DFT results

| Formula | Space group | Method | Hill shear modulus [GPa] | VRH-averaged elastic modulus E [GPa] |
|---|---|---|---|---|
| ordered PdGe0.5Si0.5 | Pmn21 | PET-OMat-S (machine-learned potential) | 45.24 | 122.1 |